formula & space group & case & theory & remark & result \\
\hline
cubic AlIn3As4 & P-43m, no. 215 & Nb substituting for In, chemically ordered alloy & DD-RSH-CAM & - & ZPL of the conduction-band-to-defect transition (initial charge state +1) 0.63 eV; relaxation energy for electron capture in charge state +1 0.12 eV; mean phonon energy ħω for electron capture at q = +1 27 meV; lower bound on the Huang–Rhys factor S for electron capture in charge state +1 4.6; classical barrier height Eb for radiationless electron capture at defect charge +1 0.51 eV; PL peak position for radiative electron capture by the +1 charge state 0.50 eV \\
triclinic Ge4Se3S & P-1, no. 2 & Mo substituting for Ge, ordered alloy, Wyckoff 2i, site coordination 1 S + 2 Se, d_avg = 2.53 Å & HSE06 & - & E_ZPL (hole capture, initial charge 0) 0.75 eV; E_rel (h⁺ capture at q = 0) 0.25 eV; mean phonon energy Eph for capture of a hole by the 0 charge state 26 meV; lower-bound estimate of the Huang–Rhys parameter S for hole trapping in charge state 0 9.8; classical activation barrier to radiationless hole capture at a centre of charge 0 0.24 eV; luminescence band maximum for radiative capture of a hole by the defect with charge 0 0.49 eV \\
InAl3P4 & P-43m & Sr on Al's site, an ordered alloy & HSE06 & not checked against measurements & ZPL of the conduction-band-to-defect transition (initial charge state 0) 1.76 eV; relaxation energy for electron capture in charge state 0 0.26 eV; mean phonon energy ħω for electron capture at q = 0 33 meV; lower bound on the Huang–Rhys factor S for electron capture in charge state 0 7.8; classical barrier height Eb for radiationless electron capture at defect charge 0 2.18 eV; PL peak position for radiative electron capture by the 0 charge state 1.50 eV \\
MgZn7Se8 & F-43m & interstitial Pt, an ordered alloy & HSE06 & a lower state may be missing; this method missed its lab check on levels & ZPL of the conduction-band-to-defect transition (initial charge state +1) 1.84 eV; relaxation energy for electron capture in charge state +1 0.26 eV; mean phonon energy ħω for electron capture at q = +1 26 meV; lower bound on the Huang–Rhys factor S for electron capture in charge state +1 9.8; classical barrier height Eb for radiationless electron capture at defect charge +1 2.44 eV; PL peak position for radiative electron capture by the +1 charge state 1.58 eV \\
HZO & Cmmm, no. 65 & Pd substituting for Hf & DD-RSH-CAM & a charge may not be stable & ZPL of the conduction-band-to-defect transition (initial charge state -1) 3.82 eV; relaxation energy for electron capture in charge state -1 1.50 eV; mean phonon energy ħω for electron capture at q = -1 76 meV; lower bound on the Huang–Rhys factor S for electron capture in charge state -1 19.6; classical barrier height Eb for radiationless electron capture at defect charge -1 0.90 eV; PL peak position for radiative electron capture by the -1 charge state 2.32 eV \\